Calculated properties

## LaMoCuAl5 [C2]
SevenNet-l3i5 (machine-learned potential) results
mean atomic volume: 18.9 Å^3/atom

## YScPd2 [Immm]
vdW-DF2 results
mean atomic volume: 21.3 Å^3/atom

## Hf2Se [P6_3/mmc]
PBEsol results
mean atomic volume: 20.3 Å^3/atom

## ScAgGe [P-62m]
HSE06 results
mean atomic volume: 18.5 Å^3/atom

## ZnCdSn2As4 [I-4]
rev-vdW-DF2 results
mean atomic volume: 28.0 Å^3/atom

## Pd2GeSi [P4mm]
PET-MAD-S 1.6 (machine-learned potential) results
mean atomic volume: 15.1 Å^3/atom

## CuSbSF2 [Cmcm]
r2SCAN results
mean atomic volume: 17.1 Å^3/atom

## Sc4Ti4SiGe3 [I4mm]
PBEsol results
mean atomic volume: 17.9 Å^3/atom